Calculated properties

Task: estimate the r2SCAN+rVV10 result for double perovskite Cs2NaErCl6.
Answer: average on-site force constant of Cs 20 N/m, average on-site force constant of Na 46 N/m, average on-site force constant of Er 186 N/m and average on-site force constant of Cl 58 N/m

Q: What does r2SCAN give for BaAg5 (No. 191)?
A: The average on-site force constant of Ba is 51 N/m and the average on-site force constant of Ag is 65 N/m.

Q: What does r2SCAN give for AgCr4SnSe8 (No. 216)?
A: The average on-site force constant of Ag is 58 N/m, the average on-site force constant of Cr is 153 N/m, the average on-site force constant of Sn is 130 N/m and the average on-site force constant of Se is 118 N/m.

Task: estimate the r2SCAN result for TiRhSi (No. 62).
Answer: average on-site force constant of Ti 124 N/m, average on-site force constant of Rh 208 N/m and average on-site force constant of Si 204 N/m

Task: estimate the r2SCAN result for Li2PtO3 (C2/m).
Answer: average on-site force constant of Li 44 N/m, average on-site force constant of Pt 702 N/m and average on-site force constant of O 215 N/m

Q: What does r2SCAN+U give for Mg6CoMnO8 (No. 123)?
A: The average on-site force constant of Mg is 170 N/m, the average on-site force constant of Co is 207 N/m, the average on-site force constant of Mn is 200 N/m and the average on-site force constant of O is 180 N/m.

Q: What does r2SCAN give for Ag2MgTiS4 (No. 82)?
A: The average on-site force constant of Ag is 44 N/m, the average on-site force constant of Mg is 103 N/m, the average on-site force constant of Ti is 271 N/m and the average on-site force constant of S is 129 N/m.

Q: What does r2SCAN+U give for FeScF6 (No. 148)?
A: The average on-site force constant of Fe is 337 N/m, the average on-site force constant of Sc is 307 N/m and the average on-site force constant of F is 122 N/m.

Task: estimate the r2SCAN result for Zn2GeSe4 (No. 121).
Answer: average on-site force constant of Zn 96 N/m, average on-site force constant of Ge 215 N/m and average on-site force constant of Se 131 N/m

Q: What does r2SCAN+rVV10 give for HfP2O6F2 (No. 164)?
A: The average on-site force constant of Hf is 434 N/m, the average on-site force constant of P is 1091 N/m, the average on-site force constant of O is 388 N/m and the average on-site force constant of F is 250 N/m.

Q: What does r2SCAN+rVV10 give for TmAgTe2 (No. 164)?
A: The average on-site force constant of Ag is 23 N/m, the average on-site force constant of Tm is 99 N/m and the average on-site force constant of Te is 88 N/m.

Task: estimate the r2SCAN+U result for MgNiSiO4 olivine.
Answer: average on-site force constant of Mg 188 N/m, average on-site force constant of Ni 181 N/m, average on-site force constant of Si 729 N/m and average on-site force constant of O 295 N/m

Q: What does r2SCAN give for α-Zn3V2O8?
A: The average on-site force constant of Zn is 134 N/m, the average on-site force constant of V is 743 N/m and the average on-site force constant of O is 229 N/m.

Task: estimate the r2SCAN+rVV10 result for C8H12FeK2N12 (No. 148).
Answer: average on-site force constant of K 37 N/m, average on-site force constant of Fe 586 N/m, average on-site force constant of C 774 N/m, average on-site force constant of N 743 N/m and average on-site force constant of H 269 N/m

Task: estimate the r2SCAN result for Cs2ZrF6 (P-3m1).
Answer: average on-site force constant of Cs 33 N/m, average on-site force constant of Zr 475 N/m and average on-site force constant of F 101 N/m

Q: What does r2SCAN+rVV10 give for BaTb2S4 (No. 62)?
A: The average on-site force constant of Ba is 78 N/m, the average on-site force constant of Tb is 137 N/m and the average on-site force constant of S is 101 N/m.

Q: What does r2SCAN+rVV10 give for KF·2H2O (No. 26)?
A: The average on-site force constant of K is 47 N/m, the average on-site force constant of O is 539 N/m, the average on-site force constant of H is 267 N/m and the average on-site force constant of F is 62 N/m.

Task: estimate the r2SCAN result for 4H hexagonal Ag.
Answer: average on-site force constant of Ag 78 N/m

Q: What does r2SCAN give for Sc2W3O12 (No. 60)?
A: The average on-site force constant of Sc is 237 N/m, the average on-site force constant of W is 1094 N/m and the average on-site force constant of O is 286 N/m.

Q: What does r2SCAN+rVV10 give for ZnMnIn4S8 (Cm)?
A: The average on-site force constant of Zn is 104 N/m, the average on-site force constant of Mn is 73 N/m, the average on-site force constant of In is 156 N/m and the average on-site force constant of S is 129 N/m.

Q: What does r2SCAN give for Ba2TmRuO6 (Fm-3m)?
A: The average on-site force constant of Ba is 93 N/m, the average on-site force constant of Tm is 260 N/m, the average on-site force constant of Ru is 555 N/m and the average on-site force constant of O is 171 N/m.

Q: What does r2SCAN give for ordered Sr0.2Ca0.8S (No. 12)?
A: The average on-site force constant of Sr is 103 N/m, the average on-site force constant of Ca is 85 N/m and the average on-site force constant of S is 90 N/m.

Task: estimate the r2SCAN result for NaGaO2 (R-3m).
Answer: average on-site force constant of Na 82 N/m, average on-site force constant of Ga 271 N/m and average on-site force constant of O 199 N/m

Q: What does r2SCAN give for Si (No. 12)?
A: The average on-site force constant of Si is 216 N/m.

Q: What does r2SCAN give for 6H-perovskite Ba3ZrIr2O9?
A: The average on-site force constant of Ba is 89 N/m, the average on-site force constant of Zr is 319 N/m, the average on-site force constant of Ir is 654 N/m and the average on-site force constant of O is 187 N/m.

Task: estimate the r2SCAN+U result for ErCrO4 (No. 98).
Answer: average on-site force constant of Er 207 N/m, average on-site force constant of Cr 735 N/m and average on-site force constant of O 236 N/m

Q: What does r2SCAN+U give for LiMnVF6 (No. 102)?
A: The average on-site force constant of Li is 40 N/m, the average on-site force constant of Mn is 170 N/m, the average on-site force constant of V is 406 N/m and the average on-site force constant of F is 112 N/m.

Q: What does r2SCAN give for MgHgO2 (R-3m)?
A: The average on-site force constant of Mg is 146 N/m, the average on-site force constant of Hg is 270 N/m and the average on-site force constant of O is 204 N/m.

Task: estimate the r2SCAN result for Cu3Mo2O8(OH)2 (No. 2).
Answer: average on-site force constant of Cu 198 N/m, average on-site force constant of Mo 937 N/m, average on-site force constant of O 287 N/m and average on-site force constant of H 269 N/m

Task: estimate the r2SCAN result for kröhnkite-type Na2Cd(SO4)2·2H2O.
Answer: average on-site force constant of Na 39 N/m, average on-site force constant of Cd 147 N/m, average on-site force constant of H 251 N/m, average on-site force constant of S 1223 N/m and average on-site force constant of O 391 N/m

Q: What does r2SCAN+U give for SrMo2O2(P2O7)2 (No. 14)?
A: The average on-site force constant of Sr is 81 N/m, the average on-site force constant of Mo is 647 N/m, the average on-site force constant of P is 1004 N/m and the average on-site force constant of O is 361 N/m.

Q: What does r2SCAN give for Tm2Cu2In (P4/mbm)?
A: The average on-site force constant of Tm is 94 N/m, the average on-site force constant of Cu is 74 N/m and the average on-site force constant of In is 70 N/m.